Crystal; Functional; Remark; ΔH(298 K) of reaction [eV]
reaction 1/2 [RhCl(CO)2]2(g) + 1/2 H2O2(g) → Rh(s) + 2 CO(g) + 1/2 O2(g) + HCl(g); ωB97M-V with measured sublimation enthalpies; this method missed its lab check; 1.25